Simulation summary

Task: estimate the DFT-r2SCAN result for an O atom (bonded to 3 In and 1 Ga; 2.29 Å from the defect) at an O vacancy with one H 2.8 Å away (charge -1; as H on metal; the missing O was bonded to 2 In and 2 Ga; the metals nearest to the vacant site are In at 1.8 Å, Ga at 1.9 Å, In at 2.2 Å, Ga at 2.5 Å and Ga at 3.6 Å) in amorphous In-Ga oxide (In:Ga = 2:1) (remark: such values missed their lab check; a learned potential made the glass; metals trap two of the electrons, and in HSE06 such forms are almost never as stable as charge +1; includes a lasting rearrangement of the glass; the sign means little, as η is near 1).
Answer: ¹⁷O quadrupolar coupling constant C_Q 3.93 MHz and asymmetry ηQ of the quadrupole coupling tensor 0.90

Q: What does LAK on r2SCAN geometries give for an O atom (bonded to 1 In and 2 Ga at 1.84 to 2.10 Å) in amorphous In-Ga oxide (In:Ga = 1:5) (defect-free, quenched sample 5) (remark: such values missed their lab check; a learned potential made the glass)?
A: The ¹⁷O quadrupolar coupling constant C_Q is 5.13 MHz.

Task: estimate the LAK on r2SCAN geometries result for an O atom (bonded to 4 Zn; 3.59 Å from the defect) at interstitial H (charge -1; as a hydroxyl; nearest metals Zn at 2.5 Å, Zn at 2.6 Å, Zn at 2.7 Å, Zn at 2.7 Å and In at 2.9 Å) in amorphous In-Zn oxide (In:Zn = 1:3) (remark: such values missed their lab check; a learned potential made the glass; it may ionize in a larger cell; metals trap two of the electrons, and in HSE06 such forms are almost never as stable as charge +1; includes a lasting rearrangement of the glass).
Answer: ¹⁷O quadrupolar coupling constant C_Q 2.68 MHz

Task: estimate the LAK on r2SCAN geometries result for an O atom (bonded to 1 In and 2 Ga; 2.60 Å from the defect) at an O vacancy holding two H (charge 0; as two H on metals; the missing O was bonded to 2 In and 1 Ga; nearest metals Ga at 1.7 Å, In at 2.2 Å, In at 2.2 Å, In at 3.6 Å and Ga at 3.7 Å) in In-Ga-O in the amorphous phase (In:Ga at. ratio 1:1) (remark: such values missed their lab check; a learned potential made the glass).
Answer: ¹⁷O quadrupolar coupling constant C_Q 5.31 MHz

Task: estimate the HSE06 on r2SCAN geometries result for an O atom (of a hydroxyl; neighbours In at 2.21 Å (which has 6 O), In at 2.27 Å (5 O); H at 0.970 Å; 0.97 Å from the defect) at interstitial H (charge -1; as a hydroxyl; nearest metals Zn at 2.3 Å, In at 2.5 Å, In at 2.7 Å, In at 2.8 Å and In at 2.9 Å) in amorphous In-Zn oxide (In:Zn = 2:1) (remark: such values missed their lab check; a learned potential made the glass; it may ionize in a larger cell; metals trap two of the electrons, and in HSE06 such forms are almost never as stable as charge +1).
Answer: ¹⁷O quadrupolar coupling constant C_Q -6.07 MHz and asymmetry ηQ of the quadrupole coupling tensor 0.69

Q: What does LAK on r2SCAN geometries give for an O atom (bonded to 1 Ga and 2 Zn at 1.80 to 1.92 Å) in amorphous In-Ga-Zn-O (In:Ga:Zn = 3:2:1) (defect-free, melt-quenched sample 5) (remark: such values missed their lab check; a learned potential made the glass)?
A: The ¹⁷O quadrupolar coupling constant C_Q is 4.95 MHz.

Q: What does r2SCAN with semicore states give for an O atom (bonded to 1 In and 2 Ga at 1.90 to 2.18 Å) in In-Ga-O in the amorphous phase (In:Ga at. ratio 1:2) (defect-free, melt-quenched sample 7) (remark: such values missed their lab check; a learned potential made the glass)?
A: The ¹⁷O quadrupolar coupling constant C_Q is -3.66 MHz.

Task: estimate the HSE06 on r2SCAN geometries result for an O atom (bonded to 4 Ga; 2.90 Å from the defect) at an O vacancy (charge +2; the missing O was bonded to 3 Ga; nearest metals Ga at 1.6 Å, Ga at 2.1 Å, Ga at 2.2 Å, Ga at 3.1 Å and Ga at 3.3 Å) in Ga2O3 with an amorphous structure (remark: such values missed their lab check; a learned potential made the glass; includes a lasting rearrangement of the glass).
Answer: ¹⁷O quadrupolar coupling constant C_Q 1.76 MHz

Q: What does LAK on r2SCAN geometries give for an O atom (bonded to 4 Zn at 1.91 to 2.05 Å) in Ga-Zn-O in the amorphous phase (Ga:Zn at. ratio 1:5) (defect-free, melt-quenched sample 7) (remark: such values missed their lab check; a learned potential made the glass)?
A: The ¹⁷O quadrupolar coupling constant C_Q is -2.07 MHz.

Q: What does LAK on r2SCAN geometries give for an O atom (neighbours Ga at 1.84 Å (which has 4 O), Zn at 1.92 Å (3 O), Zn at 1.93 Å (4 O); 2.82 Å from the defect) at an O vacancy holding one H (charge -1; as H on metal; the missing O was bonded to 1 Ga and 3 Zn; nearest metals Zn at 1.7 Å, Zn at 1.9 Å, Ga at 2.2 Å, Zn at 2.6 Å and Ga at 3.2 Å) in Ga-Zn-O in the amorphous phase (Ga:Zn at. ratio 1:1) (remark: such values missed their lab check; a learned potential made the glass; metals trap two of the electrons)?
A: The ¹⁷O quadrupolar coupling constant C_Q is 4.15 MHz and the asymmetry ηQ of the quadrupole coupling tensor is 0.55.

Q: What does LAK on r2SCAN geometries give for an O atom (bonded to 1 In, 1 Ga and 2 Zn at 1.90 to 2.14 Å) in amorphous In-Ga-Zn-O (In:Ga:Zn = 4:1:1) (defect-free, melt-quenched sample 7) (remark: such values missed their lab check; a learned potential made the glass)?
A: The ¹⁷O quadrupolar coupling constant C_Q is 2.74 MHz.

Task: estimate the DFT-r2SCAN result for an O atom (bonded to 2 In and 1 Zn; 2.94 Å from the defect) at an O vacancy holding two H (charge 0; as two H on metals; the missing O was bonded to 2 In, 1 Ga and 1 Zn; nearest metals Zn at 2.1 Å, In at 2.2 Å, Ga at 2.3 Å, In at 2.4 Å and In at 3.3 Å) in amorphous In-Ga-Zn-O (In:Ga:Zn = 1:2:1) (remark: such values missed their lab check; a learned potential made the glass).
Answer: ¹⁷O quadrupolar coupling constant C_Q 4.71 MHz and asymmetry ηQ of the quadrupole coupling tensor 0.17